| compound | symmetry | theory | quasi-static Q_LSPR (−ε1/ε2) at 350 nm | 350 nm reflectivity [%] | luminous transmittance in daylight (10 nm film) [%] | reflectance difference between polarizations at 350 nm [points] |
|---|---|---|---|---|---|---|
| SnMgCa | Pnma, #62 | DFT (r2SCAN) | 0.61 | 61 | 12 | 5 |
| BiSn2Te2 | I4/mmm | DFT (r2SCAN) | 2.11 | 79 | 14 | 4 |